Q: What does hybrid DFT (HSE06) give for PtS (platinum(II) sulfide) (P4₂/m) (applied [100]–[001] shear of +0.75%)?
A: The mean distance to the nearest neighbour is 2.317 Å, the shortest distance from S to its first shell of neighbours is 2.304 Å and the longest distance from S to its first shell of neighbours is 2.346 Å.